Calculated properties

crystal  space group  system  functional  result
PtNiGe  I-4m2  (100) surface, 5.8 Å film  DFT-PBE  average distance from each atom to its closest neighbor 2.407 Å; film thickness (nucleus to nucleus) 4.129 Å; closest atom–atom distance 2.345 Å
MgSn2O5  Cmcm  (001) surface, 5.1 Å film  DFT-PBEsol  average distance from each atom to its closest neighbor 1.958 Å; film thickness (nucleus to nucleus) 3.613 Å; closest atom–atom distance 1.876 Å
Pt3Au  C2/c  (001) surface, 9.1 Å film  DFT-PBEsol  average distance from each atom to its closest neighbor 2.745 Å; film thickness (nucleus to nucleus) 7.173 Å; closest atom–atom distance 2.694 Å
SnSi5C2  Cm  (010) surface, 5.4 Å film  DFT-PBE  average distance from each atom to its closest neighbor 2.019 Å; film thickness (nucleus to nucleus) 4.592 Å; closest atom–atom distance 1.781 Å
Ga1 In1 S1 Se1  #160  2D sheet, layer count 2  PBE+D3(BJ)  average distance from each atom to its closest neighbor 2.507 Å; separation of the outermost nuclei along the surface normal 13.04 Å; mean spacing of neighbouring layers 8.026 Å
Al1 Ga2 Sb3  #20  (110) facet, 17.4 Å thick layer  DFT-PBEsol  average distance from each atom to its closest neighbor 2.663 Å; film thickness (nucleus to nucleus) 16.30 Å; closest atom–atom distance 2.637 Å
Al5 Ga1  #12  (100) facet, 18.1 Å thick layer  DFT-PBEsol  average distance from each atom to its closest neighbor 2.798 Å; film thickness (nucleus to nucleus) 16.19 Å; closest atom–atom distance 2.785 Å
Cu1 Th2  -  thin (101)-oriented layer, ~9 Å thick, outermost Cu replaced by Zn  DFT-PBEsol  average distance from each atom to its closest neighbor 2.946 Å; separation of the outermost nuclei along the surface normal 7.080 Å; substituent–host NN distance in the slab 3.009 Å
Co1 Ge1 Ni1 Si1  #4  (100) facet, 13.7 Å thick layer  DFT-PBE  average distance from each atom to its closest neighbor 2.342 Å; film thickness (nucleus to nucleus) 12.54 Å; closest atom–atom distance 2.287 Å
ScGaZnO4  R3m  (11-20) surface, 4.9 Å film  DFT-PBEsol  average distance from each atom to its closest neighbor 1.908 Å; film thickness (nucleus to nucleus) 3.463 Å; closest atom–atom distance 1.842 Å
Cl6 K2 Pd1  #225  (111) facet, 11.5 Å thick layer  DFT-PBE  average distance from each atom to its closest neighbor 2.577 Å; film thickness (nucleus to nucleus) 8.488 Å; closest atom–atom distance 2.343 Å
Ru  -  thin (10-10)-oriented layer, ~7 Å thick, outermost Ru replaced by Ni  DFT-PBE  average distance from each atom to its closest neighbor 2.549 Å; separation of the outermost nuclei along the surface normal 4.945 Å; substituent–host NN distance in the slab 2.524 Å
Ni1 Si2  #225  (110) facet, 13.5 Å thick layer  DFT-PBE  average distance from each atom to its closest neighbor 2.322 Å; film thickness (nucleus to nucleus) 11.60 Å; closest atom–atom distance 2.271 Å
low quartz (SiO<sub>2</sub>)  -  (0001) facet, 9.2 Å thick layer  DFT-PBE  average distance from each atom to its closest neighbor 1.599 Å; film thickness (nucleus to nucleus) 8.430 Å; closest atom–atom distance 1.527 Å
Pb2SSe  R-3m  (11-20) surface, 6.4 Å film  DFT-PBE  average distance from each atom to its closest neighbor 2.918 Å; film thickness (nucleus to nucleus) 4.287 Å; closest atom–atom distance 2.869 Å
Sb2Se3  Pnma  sheet, 2 layers  PBE+D3(BJ)  average distance from each atom to its closest neighbor 2.676 Å; separation of the outermost nuclei along the surface normal 11.23 Å; mean spacing of neighbouring layers 5.963 Å